First-principles data

crystal	symmetry	system	method	remark	result
Hg4 Se2 Te3 Zn1	C2/m	-	r²SCAN	-	near-Fermi-level density of states (DOS, window half-width ≈ 0.2 eV) 0.450 states/eV per atom
V2Re7	P-3m1	-	r2SCAN+SOC	-	near-Fermi-level density of states (DOS, window half-width ≈ 0.2 eV) 0.754 states/eV per atom
La2FeScSe6	Fm-3m	at 1 GPa	PBEsol	-	near-Fermi-level density of states (DOS, window half-width ≈ 0.2 eV) 0.568 states/eV per atom; spin polarization ratio near the Fermi energy -82.62 %; max. atomic spin moment m_s 0.882 μ_B
plutonium monosilicide (PuSi)	F4̄3m	-	HSE06	not the ground state	near-Fermi-level density of states (DOS, window half-width ≈ 0.2 eV) 1.615 states/eV per atom; spin polarization ratio near the Fermi energy 52.68 %; max. atomic spin moment m_s 4.466 μ_B; E − E(Pnma) 1554 meV atom⁻¹
Co1 Ga1 Ir1 V1	F4̄3m	-	PBEsol	-	near-Fermi-level density of states (DOS, window half-width ≈ 0.2 eV) 0.578 states/eV per atom; Fermi-surface average of v_F 1.758 10⁵ m/s; spin polarization ratio near the Fermi energy 91.36 %; max. atomic spin moment m_s 1.379 μ_B
Ta4InGa	C2/m	+2% biaxial strain in the (001) plane, other dimensions held	PBEsol	-	near-Fermi-level density of states (DOS, window half-width ≈ 0.2 eV) 0.860 states/eV per atom; strain energy 15.41 meV atom⁻¹; average in-plane stress (tensile positive) 6.708 GPa
Cr1 Cu1 Zr1	P4/nmm	-	PBEsol	not the ground state; doubtful	near-Fermi-level density of states (DOS, window half-width ≈ 0.2 eV) 1.172 states/eV per atom
Ba1 Ca1 Mn4 P4	Pm	-	PBEsol	doubtful	near-Fermi-level density of states (DOS, window half-width ≈ 0.2 eV) 0.757 states/eV per atom; spin polarization ratio near the Fermi energy -17.83 %; max. atomic spin moment m_s 2.035 μ_B
La1 Si2 Zn2	P4/mmm	-	HSE12s	-	near-Fermi-level density of states (DOS, window half-width ≈ 0.2 eV) 0.241 states/eV per atom
Fe6 Pd1 Pt1	P6̄m2	-	r²SCAN	-	near-Fermi-level density of states (DOS, window half-width ≈ 0.2 eV) 0.787 states/eV per atom; spin polarization ratio near the Fermi energy -64.80 %; max. atomic spin moment m_s 3.095 μ_B
Zr3CoPd2Ge3	Amm2	on the lattice of Ti3CoPd2Ge3	r²SCAN	-	near-Fermi-level density of states (DOS, window half-width ≈ 0.2 eV) 0.620 states/eV per atom
Hf4TiTa	Amm2	-	WC	-	near-Fermi-level density of states (DOS, window half-width ≈ 0.2 eV) 1.725 states/eV per atom
Al3 Au5	Cmmm	-	PBEsol	-	near-Fermi-level density of states (DOS, window half-width ≈ 0.2 eV) 0.248 states/eV per atom
C3Si5	Pmm2	-	PBEsol	-	near-Fermi-level density of states (DOS, window half-width ≈ 0.2 eV) 0.257 states/eV per atom
CsKTl2Pb2	P4mm	-	LDA (VWN)	doubtful: the k-mesh, or the interpolation on it, may be too coarse	near-Fermi-level density of states (DOS, window half-width ≈ 0.2 eV) 0.394 states/eV per atom
Ag5Li4	I4/mmm	on the lattice of Ag5Cu4	r²SCAN	-	near-Fermi-level density of states (DOS, window half-width ≈ 0.2 eV) 0.297 states/eV per atom